DFT results

Calculations on tetragonal TiWN (space group P4/nmm, No. 129) with DFT (LDA) yield a DOS near E_F (about ±0.2 eV) of 0.801 states/eV per atom. Calculations on YTlSe2 (space group R-3m) with AM05 yield a cell volume per atom of 28.5 Å3/atom.